Calculated properties

PBEsol predicts that wurtzite GaN with Ca on 12.5% of the cation sites and Ti on 12.5% of the cation sites (stress-free, one quasi-random Ga36Ca6Ti6N48 cell) (remark: not checked against measurements) has an ε11^S (static, ⊥ c) of 11.94 and a low-frequency dielectric constant for E ∥ c, clamped cell of 13.74. TASK on r2SCAN geometries predicts that R3m-structured InGaZnO4 with 7.7×10²⁰ Ta atoms per cubic centimeter in place of 6.25% of its Ga atoms (Ga and Zn on separate crystal planes, periodically arranged neutral dopants, cell fixed to the undoped r2SCAN one, spin-orbit interaction omitted) (remark: not checked against measurements) has an impurity scattering potential for electrons (rms matrix element times cell volume) at q = 0.60 Å⁻¹ and 1.09 eV from the conduction band edge of 28 eV Å³. HSE06 ΔSCF on r2SCAN geometries predicts that Ge incorporated on the N sublattice in wurtzite gallium nitride (charge -1, atom: N with 4 Ga at 1.91 to 1.97 Å, 3.3 Å from the defect) (remark: such values missed their lab check) has a N 1s BE shift vs. pristine crystal of -0.59 eV. ωB97X-D3(BJ) gives gaseous InMe(iPr)⁺ (singlet, cation of: isopropyl(methyl)indium) a Hirshfeld charge on In of 0.89 e, a Hirshfeld charge of the methyl ligand of 0.00 e and a net Hirshfeld charge on the isopropyl fragment of 0.11 e. RPA+rSE@PBEsol//r2SCAN+rVV10 predicts that SiCl4 adsorption on the pristine 2×1 diamond(100) surface with symmetric dimers (coverage 0.99 × 10¹⁴ cm⁻², molecular state) (remark: not checked against measurements; at best metastable, as a reacted form is lower in r2SCAN+rVV10) has an adsorption energy E_ads (negative = exothermic) of -0.35 eV. r2SCAN + T-matrix and Boltzmann transport gives interstitial N in zinc-blende GaAs (space group F-43m) (charge -1, no free-carrier scattering, 1e20 defects/cm³) (remark: this method missed its lab check on dopants that give free carriers; the defect's scattering is probably a little low; rough, as an atom is too loosely held to be harmonic) a κL (300 K, massless defect, IFC perturbation only) of 18.5 W/m·K. LDA gives wz-GaN with a cation-site Yb concentration of 8.33% (fully relaxed Ga44Yb4N48 supercell, one special quasi-random structure) (remark: not checked against measurements) a lattice parameter a of 3.198 Å and a c-axis lattice parameter of 5.169 Å. r2SCAN+rVV10//rev-vdW-DF2 predicts that CH2CH* dissociation to C2H2* and H* on NiSi(010) with mixed Ni/Si termination (indexed with b < a < c) (remark: not checked against measurements) has a reaction energy for separately adsorbed reactants and products of -0.13 eV. HSE06 (relaxed in HSE06) predicts that the O-site Cl dopant in a-InGaZnO4 (270 K/ps quench) (EF = E_CBM, μ referenced to ½Cl2 and ½O2) (remark: a learned potential made the glass; not checked against measurements) has a std. dev. of formation energy over sites, q = +1 of 0.74 eV. DD-PBE0 on r2SCAN geometries gives an interstitial Al in organosilicate glass (SiCOH), CH3/Si = 1/3 (+1 charge state, Fermi level at the middle of the gap, averaged over supercells using the most stable site in each) (remark: not checked against measurements; the glass is a bond-switching model) an E_sol vs. isolated Al atom of -3.26 eV. scalar-relativistic CCSD(T) predicts that a two-atom system of uncharged Kr and Ba in free space (lowest-energy state found, zero impact parameter, as a function of c.m. collision energy) (remark: not checked against measurements) has a distance of closest approach at 1 eV of 2.739 Å, a distance of closest approach at 3 eV of 2.390 Å, a distance of closest approach at 10 eV of 2.011 Å, a distance of closest approach at 30 eV of 1.661 Å, a distance of closest approach at 100 eV of 1.286 Å and a distance of closest approach at 300 eV of 0.968 Å. r2SCAN predicts that an In atom (bonded to 5 O; 3.41 Å from the defect) at interstitial H (charge +1; as a hydroxyl; nearest metals Ga at 2.5 Å, Zn at 2.6 Å, Zn at 2.6 Å, Zn at 2.7 Å and Zn at 2.7 Å) in amorphous In-Ga-Zn-O (In:Ga:Zn = 1:3:2) (remark: such values missed their lab check, which had only other elements; a learned potential made the glass) has a quadrupole coupling constant C_Q of ¹¹⁵In of 329 MHz and a quadrupolar asymmetry of 0.49. HSE06 + Boltzmann transport with a constant relaxation time predicts that tetragonal SrMgIn3 (space group I-4m2, #119) (relaxed using the r2SCAN functional) (remark: the same calculation in r2SCAN missed its lab check on Hall coefficients for a constant mean free path; so anisotropic that a polycrystal's value can lie far from the mean) has an ordinary low-field Hall coefficient RH for B ∥ a at 295 K (negative for electrons) of -0.174 ×10⁻¹⁰ m³/C, a low-field ordinary Hall coefficient RH at 295 K for B ∥ c of -0.460 ×10⁻¹⁰ m³/C and a low-field ordinary Hall constant at 295 K, averaged over field directions (positive if hole-like) of -0.269 ×10⁻¹⁰ m³/C. HSE06//r2SCAN+rVV10 gives the reaction HF(g) → HF(surface, split or whole) on (10-10)-oriented wurtzite ZnO with 4.5 HF/nm² adsorbed on a previously adsorbate-free surface (1.34 nm² supercell) (remark: not checked against measurements; a rebuilt layer, which a real surface needn't reach) a mean energy of reaction for building up this coverage from zero of -1.48 eV and a coverage-averaged reaction energy, 3.0 nm⁻² → this coverage of -1.28 eV. r2SCAN + spin-orbit coupling + Boltzmann transport with a constant relaxation time predicts that tetragonal lanthanum diiodide (space group I4/mmm, #139) (relaxed using the r2SCAN functional) (remark: the same calculation in r2SCAN missed its lab check on Hall coefficients for a constant mean free path; without dispersion, so weakly bound layers or chains may lie too far apart; the mean Hall coefficient's sign depends on the scattering that is assumed; so anisotropic that a polycrystal's value can lie far from the mean; numerically unsure, as it hardly conducts in one direction) has an ordinary low-field Hall coefficient RH for B ∥ a at 295 K (negative for electrons) of -4.96 ×10⁻¹⁰ m³/C, a low-field ordinary Hall coefficient RH at 295 K for B ∥ c of 6.76 ×10⁻¹⁰ m³/C and a low-field ordinary Hall constant at 295 K, averaged over field directions (positive if hole-like) of -1.05 ×10⁻¹⁰ m³/C. r2SCAN+rVV10 predicts that isolated Mo atom on substrate-free 1H-MoS2 single layer with two side-by-side through-thickness S divacancies (at its most stable site) has a Hirshfeld magnetic moment of Mo of 0.00 Bohr magnetons and a total magnetic moment of 0 Bohr magnetons. LDA gives HfO2 (polar orthorhombic Pca2₁) doped with Pb on 6.25% of the cation sublattice and charge-balanced by vacancies on 3.12% of O sites (no applied stress, one quasirandom Hf30Pb2O62 supercell, single-domain homogeneous reversal, Pbcm-mediated, O crossing from one side of the cation planes to the other) (remark: the same calculation in r2SCAN+rVV10 missed its lab check; real films switch at far lower fields) an intrinsic coercive field from the maximum slope of the switching path, forward of 19.1 MV/cm and an ideal coercive field from the steepest point of the switching energy profile, backward of 18.7 MV/cm. ωB97X-V gives the post-reaction complex of the ligand exchange Co(CH2CHCH2)(CO)3 + Zn(C2H5)2 → Co(C2H5)(CO)3 + Zn(CH2CHCH2)(C2H5) in the gas phase (singlet state) a Hirshfeld charge of the first reactant fragment of -0.14 e. LAK on r2SCAN geometries gives an In atom (bonded to 5 O; 2.93 Å from the defect) at an O vacancy (charge 0; the missing O was bonded to 2 In and 2 Zn; nearest metals Zn at 1.8 Å, In at 1.9 Å, Zn at 2.2 Å, In at 2.5 Å and In at 2.9 Å) in amorphous In-Ga-Zn-O (In:Ga:Zn = 2:1:2) (remark: such values missed their lab check, which had only other elements; a learned potential made the glass; it may ionize in a larger cell) a quadrupole coupling constant C_Q of ¹¹⁵In of 91 MHz. RPBE on r2SCAN+rVV10 geometries gives one In atom on free-standing monolayer 1T-HfS2 with two S vacancies, one in each face and as close as they can be (remark: the same calculation in r2SCAN+rVV10 missed its lab check) a maximum binding energy over all sites, relative to the free atom (positive = bound) of 1.81 eV, a saddle-point energy for permeation relative to the free atom of 0.31 eV, a ΔE at the most stable site, relative to an adatom on the defect-free sheet of -0.05 eV and a relative energy of the pass-through transition state (zero: adatom on pristine sheet) of 2.08 eV. LC-ωPBE-D3(BJ)/SMD//B3LYP-D4 gives the aqueous cleavage of the Si-Si bond of Si(SiH3)(PH2)(OH)-SiH3 (a cluster model of silicon with phosphorus) by HF2⁻ (3 additional explicit H₂O, etchant at 1 mol L⁻¹, associative reaction path) (remark: this method missed its lab check) a Gibbs free energy of activation ΔG‡ at 25 °C for the greatest climb from the reactants or any previously reached minimum of 96.8 kJ mol⁻¹ and a lg(k/s⁻¹) per bond from Eyring theory at 25 °C and c(etchant) = 1 mol/L of -4.2. binary-encounter-Bethe (BEB) theory on Hartree-Fock orbitals with an ωB97M-V threshold predicts that gaseous AsHEt (name: ethylhydridoarsenic) (remark: not checked against measurements) has a total EI cross section (10 eV) of 0.259 Å², a total EI cross section (12 eV) of 0.870 Å², a total EI cross section (15 eV) of 2.12 Å², a total EI cross section (20 eV) of 4.41 Å², a total EI cross section (30 eV) of 7.55 Å² and a total EI cross section (50 eV) of 9.80 Å². HISS predicts that a near-interface O vacancy with added NH, for a-HfO2 on a-In2O3 (at a depth of 1.0 Å in amorphous HfO2 from interface 1) (remark: one site in one model; not checked against measurements) has an Eb (positive if bound) relative to an isolated NH radical at fixed charge 0 of 5.41 eV. a collision-limit estimate on CCSD(T)//PBE0-D3(BJ) predicts that the gas-phase reaction GaH3(NHMe2) → GaH3 + HNMe2 (remark: not checked against measurements) has a log₁₀ of the upper-bound high-pressure-limit rate coefficient in s⁻¹ at 200 °C of 5.3, a log₁₀ of the upper-bound high-pressure-limit rate coefficient in s⁻¹ at 300 °C of 7.4 and a log₁₀ of the upper-bound high-pressure-limit rate coefficient in s⁻¹ at 400 °C of 8.8.